First-principles data

| crystal | symmetry | system | theory | remark | result |
|---|---|---|---|---|---|
| purple plague | Fm-3m, No. 225 | Pd at the Al position, rich limits from the elemental reference phases or the onset of spontaneous vacancy formation, neglecting secondary compound phases | optB86b-vdW on r²SCAN geometries | not checked against measurements | solution energy (Au-rich, Pd from bulk Pd) -0.23 eV; solution energy (Al-rich, Pd from bulk Pd) 0.44 eV |
| tantalum nitride | P-62m, No. 189 | W at the Ta position, lowest-energy inequivalent site | r2SCAN meta-GGA | not checked against measurements; may not be converged with the cell's size | solution energy (against bulk W and bulk Ta) 2.00 eV |
| interstitial Sn in amorphous HfO2 | - | in charge state +1, E_F = (E_VBM + E_CBM)/2, averaged over the most favourable site per cell | HSE06 on r²SCAN geometries | not checked against measurements; a learned potential made the glass; an electronic state is unsure; the glass settled further in some cells | solution energy (against a free Sn atom) -1.36 eV |
| Mo2C | Pbcn | Au on Mo's site | optB86b-vdW on r²SCAN geometries | not checked against measurements | solution energy (against bulk Au and bulk Mo) 2.89 eV |